the reaction SnF4(PH3)(g) + e⁻ → SnF4⁻(g) + PH3(g) was studied in ωB97M-V//ωB97X-D3(BJ) (remark: not checked against measurements), where its 0 K thermochemical limit for the reaction equals -1.95 eV.
Within HSE06 ΔSCF on r2SCAN geometries, a H–Zn defect pair (H_i–Zn_Al) in wurtzite aluminum nitride (charge 0, atom: N with 3 Al at 1.85 to 1.88 Å and 1 Zn at 1.94 Å, 1.9 Å from the defect) (remark: such values missed their lab check) is found to have a N 1s core-electron binding energy shift (ΔCEBE) relative to the pristine lattice of -0.33 eV.
Within r2SCAN+rVV10, the reaction Si2H6(g) → Si2H5* + H* (dissociative adsorption) at two neighbouring atoms of a step's edge (bare Si and bare Si) on otherwise H-saturated Si(001)(2×1) containing SB steps without rebonding (4.73 nm² slab cell) (remark: its electronic state is in doubt) is found to have a ΔZPE‡ (transition state minus adsorbed state) of -0.05 eV and a zero-point correction to ETS, with the separated reactants as the zero of energy of -0.02 eV.
Within r2SCAN-D4//ωB97X-D3(BJ), gaseous YI2(OH) (name: hydroxodiiodoyttrium) (remark: not checked against measurements) is found to have an ionisation energy (vertical) of 8.88 eV, an ionization energy (adiabatic, cation rearranged) of 8.55 eV and an EA_adiab of 1.36 eV.